Computed values

IrPt2B2 [P63/mmc] by LDA -> formation energy per atom -0.20 eV/atom
TlAlTe2 [#5], spin polarisation off by r2SCAN -> formation energy per atom -0.50 eV/atom
CoFeN2 [#122] by r2SCAN -> formation energy per atom 0.02 eV/atom
Ba3AsTe [#70] by r2SCAN -> formation energy per atom -1.49 eV/atom